DFT results

## interstitial H near the interface in model 2 of a-SiO2 on a-InGaZnO4, on the a-InGaZnO4 side, 3.5 Å from interface 2, bonds: 1 O at charge +1, 1 Ga and 1 In at charge -1, Fermi level at the valence band maximum of a-InGaZnO4, chemical potential from H2 molecules
HSE06 hybrid DFT results
remark: one site in one model; its depth differs with its charge; not checked against measurements
formation energy (charge +1): -3.55 eV

## aqueous ligand substitution [RuF(OH)3(H2O)2] + HF → [RuF2(OH)2(H2O)2] + H2O
PBE0-D3(BJ)/SMD//B3LYP-D4 with 12 explicit outer waters results
remark: not checked against measurements, and ωB97M-V/SMD's mean absolute error on binding constants is 1.8 log units
log10 of the equilibrium constant at 25 °C: 0.8

## cyclo[CCH(O)CH2CH2CCHCH2CH2]* + O* → cyclo[CCH(O)CH2CH2CCHCH2CH]* + OH* on Ru(0001)
harmonic transition-state theory on r2SCAN+rVV10//rev-vdW-DF2 results
remark: the same calculation in rev-vdW-DF2 missed its lab check on barriers
log10 of the forward rate constant in s⁻¹ (200 °C, per site at unit coverages): -0.7
log10 of the forward rate constant in s⁻¹ (300 °C, per site at unit coverages): 1.7
log10 of the forward rate constant in s⁻¹ (400 °C, per site at unit coverages): 3.5
log10 of the backward rate constant in s⁻¹ (300 °C, per site at unit coverages): 5.4

## MgAg2In (Fm-3m), r2SCAN structure
GGA-PBEsol results
remark: the lattice has imaginary phonons at 295 K in one or more functionals
mean Fermi velocity: 14.0 ×10⁵ m/s

## gaseous Ni(N2), name: (dinitrogen)nickel
ωB97M-V//ωB97X-D3(BJ) results
Ni 3d share of the extra electron's orbital in the fragmented anion: 98 %
root-mean-square radius of the extra electron's orbital in the fragmented anion: 0.8 Å

## D022 Al3Ti(112) / 7.3 O atoms per nm² / D022 Al3Ti(112) junction, aligned leads with parallel close-packed rows, layers given bottom to top
LDA + Landauer transport results
remark: the same calculation in r2SCAN missed its lab check on sharp joins of pure metals; an idealized interface; its magnetic state is unsure; a lower structure may exist
specific resistance: 1.74 fΩ m²
mean electron reflection probability: 47.2 %
Landauer conductance per area: 0.2706 ×10¹⁵ S/m²

## removal of one chlorine atom from an isolated GeHCl2 molecule to leave GeHCl
CCSD(T)//ωB97X-D3(BJ) results
remark: not checked against measurements
bond dissociation energy at 0 K: 2.52 eV

## gaseous Ru(iPrCp)2, name: bis(isopropylcyclopentadienyl)ruthenium
ωB97X-D3(BJ) results
Hirshfeld charge on the Ru atom: 0.30 e
Hirshfeld charge on each isopropylcyclopentadienyl ligand: -0.15 e

## quartz (silica) (P3_221, No. 154), Ir incorporated on the Si sublattice, net spin moment: 1 μB for charge +2, 0 μB for charge +1
HISS results
remark: such values missed their lab check
emission width at 0 K (electron capture at charge +2): 0.55 eV

## adsorbate-free Mo(110), C atom (bonded to 2 H and 2 C; 3.4 Å above the adsorbate-free surface's top heavy atom; one of 3 alike) of intact adsorbed HexSH, adsorbed at an areal density of 0.89/nm²
PBEsol ΔSCF on r2SCAN+rVV10 geometries results
remark: its lab check passed, but had no case like this; at best metastable, as a reacted form is lower
core-level C 1s binding energy (from the Fermi level, calibrated to one measured line): 284.76 eV

## otherwise clean Si(001)-(2×1) surface, band of the bend of GeH bonded to three Si (2 modes per cell) at the reacting site before the step Cl* + H* → HCl(g) (at neighbouring atoms of two dimers in one row (Ge-Cl and Ge-H)), 2.4 nm² surface cell
GGA-PBEsol results
remark: not checked against measurements; rough, from few k-points
infrared intensity (per cell, summed over both in-plane directions): 760 km/mol

## bare Mo(110) vs. a-SiO2 (4.1 OH/nm²), initial uptake of MoCl5 after the inhibitor C6H6 (100 Pa; a full layer wherever it stays), p_precursor = 10 Pa
transition-state theory on rev-vdW-DF2//r2SCAN+rVV10 (no better than guessing on published processes) results
remark: this method missed its lab check on sticking probabilities; first steps on ideal surfaces, not a film's selectivity; one patch of a glass that a learned potential made; the slab has a lower form; this approach missed its lab check on selectivity; uptake on Mo(110) may be too high; uptake on SiO2 may be too low
log10 of the uptake rate on Mo(110) over that on SiO2 (250 °C): 2.0
log10 of the uptake rate on Mo(110) over that on SiO2 (400 °C): 2.5
log10 of the uptake rate on Mo(110) over that on SiO2 (550 °C): 2.6